DFT results

Formula, Symmetry, Case, Theory, Remark, Result
NaAuPbTe2, P-1, "Sr substituting for Pb, 1 in 6", DFT-HSE06, doubtful: it includes the strain energy of another functional's geometry, substitution energy -2.9 eV
NiNaO2, "Pmmn, no. 59", "(100) surface plane, 8.4 Å film", HSE12, -, largest spin moment on one atom 1.632 μB
ZnRh4Sc3, "R-3m, no. 166", "Hf replacing Sc (14-fold site), 1 in 12", DFT-r2SCAN, -, lattice constant a 4.462 Å; lattice constant c 21.80 Å; mean distance from the doped site to its 14 nearest neighbours 2.914 Å; change in volume per atom 0.268 %
ZrNa2F6, "P-31m, no. 162", "neutral missing Na atom, 27-atom cell, from the pure elements", MACE-MPA-0 (machine-learned potential), -, defect formation energy 5.1 eV
BaSr4Zn, P4/mmm, -, DFT-PBEsol, -, elastic constant C33 18.93 GPa; elastic constant C44 11.57 GPa; Poisson's ratio (Hill average) 0.255; longitudinal speed of sound in a polycrystal 2.698 km/s; transverse speed of sound in a polycrystal 1.548 km/s; elastic Debye temperature 144.6 K
Sc4SbP2S, "Cmmm, no. 65", -, DFT-r2SCAN, -, bulk modulus 93 GPa
AlAgRuTi, "I-4m2, no. 119", "(100) surface plane, 5.6 Å film", DFT-r2SCAN, -, work function 4.4 eV
Ir3Zr5, "P6_3/mcm, no. 193", -, BEEF-vdW, -, density of states within about 0.4 eV of the Fermi level 0.887 states/eV per atom
Mo3Se3I, "R-3, no. 148", -, DFT-PBEsol, -, density of states within about 0.4 eV of the Fermi level 0.589 states/eV per atom
IrCr, "Pmma, no. 51", "(100) surface plane, 8.3 Å film", DFT-HSE06, doubtful: it includes the strain energy of another functional's geometry, surface energy 2.6 J/m2
Nb6TaHf, "Amm2, no. 38", "neutral missing Nb atom (site 4 of 4), 32-atom cell, from the pure elements", DFT-PBEsol, -, defect formation energy 2.6 eV
Zn2CdSeTe2, "I-4m2, no. 119", "neutral missing Zn atom, 30-atom cell, from the pure elements", DFT-HSE06, doubtful: it includes the strain energy of another functional's geometry, defect formation energy 3.5 eV
Ge2SnClF7, "Cm, no. 8", -, vdW-DF3-opt1, doubtful: it includes the strain energy of another functional's geometry, energy of mixing from Ge2SnF8 and Ge2SnCl8 in the C2/m structure 21.28 meV/atom
Zn2Cd3SeTe4, "I-4m2, no. 119", "(100) surface plane, 4.4 Å film", DFT (LDA), doubtful: it includes the strain energy of another functional's geometry, surface energy 0.4 J/m2
fcc Ru, -, "substitutional Cu impurity, 1 in 27", r2SCAN+rVV10, -, density of states within about 0.4 eV of the Fermi level 0.965 states/eV per atom
AlZr5HfAs2, "Amm2, no. 38", -, DFT-PBEsol, -, volume 20 Å³/atom
MoNi2Cu, P4/mmm, "(110) surface, 3.7 Å film", DFT-r2SCAN, -, density of states within about 0.2 eV of the Fermi level 1.283 states/eV per atom
AlCuRh2, "P4/mmm, no. 123", "neutral antisite Al on the Rh sublattice, 32-atom cell", DFT-HSE06, -, density of states within about 0.4 eV of the Fermi level 0.497 states/eV per atom
TaWS4, Pmmn, -, DFT-PBEsol, doubtful: it includes the strain energy of another functional's geometry, energy of formation -1.0 eV/atom
LaScPd2Ga2, -, "(10-10) film, about 12 Å thick, with Zn for the outermost Ga", HISS, -, calculated band gap 0.0 eV
PtIr5, "Cmmm, no. 65", "(010) surface plane, 17.3 Å film", r2SCAN+SOC, -, density of states within about 0.2 eV of the Fermi level 1.073 states/eV per atom
Al3InPAs3, "R3m, no. 160", "(11-20) surface plane, 6.1 Å film", DFT-HSE06, -, ionization energy 5.8 eV
CuGePSe, "R3m, no. 160", "neutral missing Ge atom, 28-atom cell, from the pure elements", optB88-vdW, doubtful: it includes the strain energy of another functional's geometry, defect formation energy 1.3 eV
Sn3Mg2O8, "C2/m, no. 12", -, AK13, -, mean electron mass 0.45 m_e